transition-state theory on optB88-vdW//r2SCAN+rVV10 run on amorphous SiO2 surface bearing 4.1 OH groups per nm², reaction O-[C3H9Si]* + MoO2Br2 → O-MoOBr2(O[C3H9Si])* at a full inhibitor layer of (dimethylamino)trimethylsilane (bound by SiMe3(NMe2) + H* → SiC3H9* + C2H7N; 2.8 per nm²), 1.45 nm² periodic slab, gas held at 10 Pa (remark: not checked against measurements; one patch of a glass that a learned potential made; the slab has a lower form; with estimated vibrations) finished: decadic logarithm of the rate coefficient in s⁻¹ for reaction out of the adsorbed state at 400 °C = 0.0
DFT (r2SCAN) run on chlorine substituting for oxygen in amorphous indium zinc oxide with In:Zn = 2:1, site mean (remark: a learned potential made the glass; not checked against measurements) finished: energy of reaction of ½Cl2 with the oxygen vacancy of charge +2 to give a filled site of charge +1 (Fermi level at the bottom of the conduction band, negative if energetically favourable) = -1.43 eV
PBE0-D3(BJ)//ωB97X-D3(BJ) run on the gas-phase dissociative ionization e⁻ + Zr(vinyl)Cl3 → ZrCl3⁺ + C2H3 + 2 e⁻ (remark: not checked against measurements) finished: minimum energy thermochemically required for the reaction at 0 K = 11.12 eV
PBEsol ΔSCF on r2SCAN+rVV10 geometries run on amorphous InGaZnO4 bearing 6.9 OH groups per square nanometer, C atom (in C8H25N4Sn; bonded to 3 H and N; one of 8 alike) of reacted Sn(NMe2)4 (turned into C8H25N4Sn (with H from the slab, on Ga and O)), surface coverage 0.86 nm⁻² (remark: not checked against measurements; one small patch, and a learned potential made the glass; the surface is metastable, as it has a lower form; other products may be lower) finished: C 1s BE shift vs. C bonded to 3 H and N in Sn(NMe2)4(g) = -0.29 eV
ωB97M-V//ωB97X-D3(BJ) run on gaseous CuF(OH), name: fluoro(hydroxo)copper finished: contribution of copper 3d atomic orbitals to the molecular orbital that loses an electron on vertical ionization = 63 %, contribution of fluorine 2p atomic orbitals to the molecular orbital that loses an electron on vertical ionization = 17 %, contribution of copper 4s atomic orbitals to the molecular orbital that loses an electron on vertical ionization = 13 %, contribution of oxygen 2p atomic orbitals to the molecular orbital that loses an electron on vertical ionization = 4 %, r_rms of the orbital vacated on vertical ionisation = 1.1 Å
r2SCAN+rVV10 run on hydroxylated wurtzite ZnO(0001), with 5.6 bridging OH per nm², surface Zn atom (bonded to 3 O, and to S of the adsorbate; 1.1 Å below the adsorbate-free surface's top heavy atom) beside reacted EtSH (split into C2H5S (on Zn) and H (on O)), coverage 0.92 per nm² (remark: the slab has an unscreened polarization field; other products may be lower) finished: d_min(Zn–O) = 2.01 Å, maximum Zn–O bond length = 2.03 Å, distance from surface Zn to the bonded S atom of the adsorbate = 2.30 Å
r2SCAN molecular dynamics run on (110) surface of tungsten, initially bare, with 4.7 chlorine atoms added per square nanometer, recoil ejection of WCl from the surface, kick along the outward normal to the group WCl as a whole with ligands that it shared with its neighbours, which has 10 W-W, 1 W-Cl and 2 Cl-W bonds to the surface and whose W lies 1.83 Å below the highest atom, 0.85 nm² cell at 0 K (remark: this method missed its lab check on differences between elements' cohesive energies; it probably has to squeeze past another atom; the threshold for a recoil of one of its atoms alone could be quite different) finished: threshold recoil energy Eth = 13.1 eV, ratio of threshold recoil energy to frozen-atom removal energy = 1.27
DFT (r2SCAN) run on c-Si, Nb_Si, ground-state structure at each charge state q finished: donor level (+/0) above Ev = 0.20 eV, pressure dependence of the (+1/0) level above EV, d(ET − EV)/dP = 58 meV/GPa, d(EC − ET)/dp, +1/0 level = -75 meV/GPa; vs experiment: Si (Fd-3m): defect level below the conduction band 0.62 eV (for Nb, donor, Nb implanted, junction space-charge techniques)
transition-state theory on rev-vdW-DF2//r2SCAN+rVV10 run on clean Ru(0001), reaction Ru(EtCp)2 → C14H17Ru* + H* (by C-H scission; Ru(EtCp)2 = bis(ethylcyclopentadienyl)ruthenium) at a full inhibitor layer of aniline (bound by aniline → C6H6N* + ½ H2; 1.9 per nm²), less one molecule per cell,, 1.57 nm² periodic slab, gas held at 10 Pa (remark: not checked against measurements; with estimated vibrations) finished: Arrhenius activation energy of the reaction from the adsorbed state at 250 °C = 0.39 eV, decadic logarithm of the rate coefficient in s⁻¹ for reaction out of the adsorbed state at 250 °C = 9.3, log10(k_rev/s⁻¹) at 250 °C = 6.8, base-10 logarithm of the reactive sticking coefficient, 250 °C = 0.0
PBEsol at r2SCAN's lattice run on monoclinic Ga2O3, H_i-H_i complex, charge 0, Cs symmetry, local vibrational mode: the 2nd highest of 4, mainly a rattling of the whole H2 molecule (remark: the structure may be metastable in r2SCAN) finished: vibrational frequency in the harmonic approximation = 1103 1/cm
ωB97M-V//ωB97X-D3(BJ) run on gas-phase dissociation SiCl2(OSiMe3)⁻ → SiCl2 + OSiMe3⁻ (remark: not checked against measurements) finished: fragmentation energy at 0 K = 3.49 eV
PBE0-D3(BJ) run on gaseous As(OH)2 finished: smallest As-O interatomic distance, central atom to ligand = 1.772 Å, d_max(As-O), center to ligand = 1.795 Å, IAO atomic charge at the As centre = 0.79 e, net atomic charge of the central arsenic atom by Bader partitioning = 1.17 e
DFT (r2SCAN) run on amorphous In-Ga-Zn oxide (In:Ga:Zn = 10:1:1), O atom (bonded to 3 In at 2.09 to 2.14 Å), defect-free, quenched sample 3 (remark: such values missed their lab check; a learned potential made the glass) finished: ¹⁷O quadrupole coupling constant (C_Q) = 4.84 MHz, asymmetry parameter of the nuclear quadrupole interaction = 0.42
r2SCAN+rVV10//rev-vdW-DF2 run on SiH3CH3 adspecies on the Si termination of Mo3Si(110) (remark: the same calculation in rev-vdW-DF2 missed its lab check) finished: E_ads (negative if bound) = -1.54 eV, formation energy taking CH4(g), SiH4(g) and H2(g) as reference states = -1.29 eV
transition-state theory on r2SCAN+rVV10 run on clean Cu(111), reaction [C6H13S]* + HfCp(NMe2)3 → NMe2* + [C6H13S]Hf(C5H5)(NMe2)2 (HfCp(NMe2)3 = (cyclopentadienyl)tris(dimethylamido)hafnium) at a full inhibitor layer of hexanethiol (bound by HexSH → C6H13S* + ½ H2; 6.1 per nm²), less one molecule per cell,, 1.48 nm² periodic slab, gas held at 10 Pa (remark: not checked against measurements; a lower path may exist; a surface atom is drawn up, over an unknown barrier; an inhibitor lifts off the surface, over an unknown barrier; from a constrained structure, not a true saddle; with estimated vibrations) finished: log10(ν / s⁻¹) of the reaction out of the adsorbed state at 250 °C = 12.7, decadic logarithm of the rate coefficient in s⁻¹ for reaction out of the adsorbed state at 250 °C = -42.1
DFT (r2SCAN) run on beta-Si3N4, C_Si-H_i complex, charge +1, C1 symmetry, local vibrational mode: the 5th highest of 5, mostly of atoms other than the defect's H and C, in a phonon gap finished: normalized kinetic energy distribution (KED) weight in the mode for a neighboring N atom 1.00 Å away from the defect's H = 0.33, modal KE fraction (nearby Si, higher value of 2) = 0.19, fraction of the mode's kinetic energy on a nearby Si atom (smaller contribution of 2 such atoms) = 0.14, kinetic energy distribution (KED) fraction for the H atom in the defect = 0.09
PBEsol ΔSCF on r2SCAN+rVV10 geometries run on clean Ir(111), C atom (bonded to 2 H and O, and to Ir of the surface) of intact adsorbed HCHO, surface coverage 0.98 nm⁻² (remark: not checked against measurements; at best metastable, as a reacted form is lower) finished: C 1s binding energy shift relative to C bonded to 2 H and O in gas-phase HCHO, with the work function of the adsorbate-free surface added = -4.49 eV
rev-vdW-DF2 run on cyclo[CH(SiH2)CHCHCHCH]* → (Cp)* + SiH2* on RhSi(011) (Si termination, structure type MnP, b < a < c) (remark: not checked against measurements) finished: reaction energy with each species adsorbed separately = 0.61 eV
r2SCAN with semicore states run on amorphous In2O3, In atom (bonded to 5 O at 2.05 to 2.20 Å), defect-free, quenched sample 3 (remark: such values missed their lab check, which had only other elements; a learned potential made the glass) finished: ¹¹⁵In NMR quadrupolar coupling parameter C_Q = -203 MHz
r2SCAN with HSE06 band edges + a polaron self-interaction correction run on m-HfO2, In_Hf, dopant-favourable growth limit, (Δμ_In, Δμ_Hf) = (-2.98, -9.21) eV with respect to the elements (remark: not checked against measurements) finished: defect formation energy at the valence band maximum (q = 0) = 2.05 eV
RPBE run on 2H-MoS2 (#194), O_S-W_Mo complex, 2H polytype, at the measured lattice, charge 0, Cs symmetry, local vibrational mode: the highest of 3 finished: vibrational frequency in the harmonic approximation = 535 1/cm
transition-state theory on r2SCAN+rVV10 run on otherwise clean Ge(001)-2×1, strained by −1.5% in its plane, reaction SiH2* → SiH* + H* (decomposition of an adsorbed fragment; the group's H moves to a surface Ge atom that is bonded to its site) bridging neighbouring atoms of two dimers in one row (Ge and Ge), 2.48 nm² cell (remark: this method missed its lab check on barriers) finished: base-10 logarithm of the barrier-crossing rate constant in s⁻¹ at 300 °C = 3.6, base-10 logarithm of the barrier-crossing rate constant in s⁻¹ at 400 °C = 5.0, base-10 logarithm of the barrier-crossing rate constant in s⁻¹ at 500 °C = 6.1
HISS run on Si vacancy defect near the (001) Si/Si3N4 interface, Si side of interface 2, 1.1 Å in, 2×N + 2×Si bonding (remark: one site in one model; includes a wider rearrangement of the stack; the same calculation in HSE06 missed its lab check) finished: (+2/-1) charge transition level above the Si VBM = 0.84 eV, (-1/-2) charge transition level above the Si VBM = 1.21 eV
ωB97M-V//ωB97X-D3(BJ) run on gaseous WF5(NHMe), name: pentafluoro(methylamido)tungsten (remark: not checked against measurements) finished: IP_vert = 10.73 eV, electron affinity at the fixed neutral geometry = 2.20 eV, adiabatic electron affinity (AEA) = 2.69 eV, first VDE of the corresponding monoanion = 3.22 eV
LAK on r2SCAN geometries run on amorphous Ga-Zn mixed oxide with a molar Ga-to-Zn ratio of 2:1, O atom (bonded to 4 Ga; 3.21 Å from the defect) at interstitial H (charge +1; as a hydroxyl; nearest metals Ga at 2.4 Å, Zn at 2.5 Å, Zn at 2.5 Å, Ga at 2.7 Å and Ga at 2.8 Å) (remark: such values missed their lab check; a learned potential made the glass) finished: ¹⁷O quadrupole coupling constant (C_Q) = 3.37 MHz
scalar-relativistic ωB97M-V run on isolated neutral O–As atom pair, lowest electronic state found, classical scattering, repulsive part of the potential, vs. center-of-mass energy (remark: not checked against measurements) finished: momentum-transfer cross section at 100 eV = 2.47 Å², momentum-transfer cross section at 300 eV = 1.46 Å², momentum-transfer cross section at 1000 eV = 0.680 Å², momentum-transfer cross section at 3000 eV = 0.305 Å²
unimolecular rate theory on r2SCAN-D4//PBE0-D3(BJ) run on gaseous Al(C2H5)2(MeCp), 10 Pa in N2 diluent (100 Pa) (remark: the same calculation in ωB97M-V missed its lab check on main-group rates) finished: log10 of the total unimolecular decomposition rate constant in s⁻¹ at 100 °C, one-step channels = -7.3, log10 of the total unimolecular decomposition rate constant in s⁻¹ at 200 °C, one-step channels = -3.0, log10 of the total unimolecular decomposition rate constant in s⁻¹ at 300 °C, one-step channels = -0.2, log10 of the total unimolecular decomposition rate constant in s⁻¹ at 400 °C, one-step channels = 1.8, thermal decomposition temperature, defined by k = 0.01 s⁻¹ for total one-step unimolecular decomposition = 230 °C
RPBE run on Ir adatom on bare TaC(100) (remark: the same calculation in r2SCAN+rVV10 missed its lab check on metal adatoms) finished: adatom adsorption energy E_ads (gas-phase atom as zero, negative if bound) = -5.004 eV
ωB97M-V/SMD//B3LYP-D4 run on the aqueous reaction HF + Zr(OH)3(OZrF(OH)2) → ZrF2(OH)2 + Zr(OH)4, undissociated molecules at 1 mol/L in pure water, no explicit solvent (remark: checked against only a few measurements; the continuum hydrates HF too weakly) finished: Gibbs free energy of reaction at 25 °C = -47.7 kJ/mol, electronic energy difference ΔEel (products minus reactants) = -23.4 kJ/mol
HSE06 + Boltzmann transport with a constant mean free path run on tetragonal YSi2, geometry optimized at the r²SCAN level (remark: not checked against measurements) finished: [ρ(B) − ρ(0)]/ρ(0) (orbital, B ⊥ J, mean of three axes, Bλ = 100 T nm) = 2.2 %, [ρ(B) − ρ(0)]/ρ(0) (orbital, B ⊥ J, mean of three axes, Bλ = 1000 T nm) = 65 %, ordinary (orbital) longitudinal magnetoresistance averaged over three axes at a field–mean-free-path product of 100 T nm = 1.5 %, ordinary (orbital) longitudinal magnetoresistance averaged over three axes at a field–mean-free-path product of 1000 T nm = 28 %
r2SCAN+rVV10 run on tetragonal (P42/nmc) HfO2 doped with 12.5 at.% Si (cation basis), cell and ions relaxed to zero stress, single Hf28Si4O64 SQS cell (remark: this method missed its lab check; the monoclinic phase is strongly distorted; the tetragonal cell is distorted, and is tetragonal only on average) finished: energy above the monoclinic phase = 15.5 meV per formula unit
harmonic transition-state theory on RPBE//rev-vdW-DF2 run on reaction Ti(N(CH3)2)3(Cp)* → Ti(CH3NCH2)(N(CH3)2)2(Cp)* + H* on Si-terminated C54-TiSi2(111) (remark: the barrier may be too low, as DFT didn't follow the whole path; the reactant is unbound in this method, so this means little) finished: log10(k1/s⁻¹), forward step, T = 200 °C = 0.2, log10(k1/s⁻¹), forward step, T = 300 °C = 2.4, log10(k1/s⁻¹), forward step, T = 400 °C = 3.9